Sc6PAs5 (C2/m), (010) surface, 11.4 Å film; r2SCAN+D3(BJ); specific surface energy 1.70 J m-2
intermetallic SrAg$_2$GaSn (I4mm), copper incorporated on the silver sublattice ($\mathrm{Cu_{Ag}}$), 1 in every 10 substituted; SevenNet-0 (machine-learned potential); substitution energy E$_{sub}$ 0.11 eV
intermetallic LaGa$_3$ (C2/m); DFT (r2SCAN); calculated band gap 0.00 eV
WMoS$_3$Se (P$\bar{6}$m2); DFT (LDA); calculated max. energy gap near E$_F$ 0.513 eV; calculated occupied-unoccupied gap 0.513 eV
titanium gallium carbide Ti$_6$GaC (R$\bar{3}$), (11$\bar{2}$0) surface plane, 11.6 Å slab; DFT (r2SCAN); specific surface energy 2.16 J m-2
Ti2Pd3Ag (P4/mmm); hybrid DFT (HSE06); electronic density of states near the Fermi level (within about 0.2 eV) 0.709 states/eV per atom
InAl$_4$AsSbP$_3$ (Cm); PET-OMat-S (machine-learned potential); volume 24.1 Å³ per atom
zinc arsenide ZnAs$_2$ (P4$_3$2$_1$2), (001) surface plane, 9.7 Å slab; DFT (r2SCAN); electron affinity 3.58 eV